## Ga12Al4AsN13P2 (space group No. 156), mid pair
HSE06 results
near-Fermi-level density of states (DOS, window half-width ≈ 0.4 eV): 0.028 states/eV per atom

## orthorhombic copper germanium selenide, Mn dopant on a Cu site (Mn_Cu), substituted fraction x = 1/10
PBEsol results
remark: doubtful: it relaxed to a cell whose proportions differ from the given one's by over 8%
near-Fermi-level density of states (DOS, window half-width ≈ 0.4 eV): 0.214 states/eV per atom
spin polarisation near the Fermi level: -5.67 %
net spin magnetization integrated over the cell: 4.667 μB
largest atomic spin magnetic moment: 3.999 μB

## Cr3Pt5 (space group No. 65)
PET-OMat-S (machine-learned potential) results
modulus of rigidity (Hill average): 85.82 GPa
Young's modulus E in the Hill approximation: 220.9 GPa
ν_VRH: 0.287
longitudinal sound speed in the polycrystalline material: 4.260 km/s
isotropic aggregate V_S: 2.328 km/s
Debye temperature (elastic): 314.6 K

## NbSi2C3 (space group No. 8), N dopant on a C site (N_C) (next to 2 Nb and 2 Si), substituted fraction x = 1/15
PBEsol results
near-Fermi-level density of states (DOS, window half-width ≈ 0.4 eV): 0.346 states/eV per atom

## HfZrV2S8 (space group C2/m), sheet, 2 layers
r2SCAN+D3(BJ) results
mean nearest-neighbour (NN) spacing: 2.373 Å
separation of the outermost nuclei along the surface normal: 8.664 Å
mean layer spacing: 5.756 Å

## YNi4Sn6 (space group No. 121), (001)-oriented surface, 4.6 Å thick film
PBEsol results
calculated energy band gap: 0.0 eV

## In2PAs (space group Pmn21)
optB86b-vdW results
remark: doubtful: it includes the strain energy of another functional's geometry
ΔH_f: -0.2 eV atom⁻¹

## MnCo8 (space group No. 139), (001)-oriented surface, 5.2 Å thick film
r2SCAN results
total magnetic moment per atom: 2.1 μB/atom